Formula, Symmetry, Case, Method, Result
Cs3RbK2BiAs, P3m1, 1 + 1 superlattice, DFT (PBEsol), formation energy -0.34 eV per atom
Ag2AuCdSc4, "R-3m, #166", -, r2SCAN+D3(BJ), density of states within about 0.4 eV of the Fermi level 0.785 states/eV per atom
NiPdPtTa, "P4/mmm, #123", "m/n superlattice, m = 2, n = 2", SevenNet-0 (machine-learned potential), volume 14.7 Å³ per atom
BiBr2SbSr4, "P21/m, #11", "m/n superlattice, m = 2, n = 2", PBEsol+D3, volume 34.7 Å³ per atom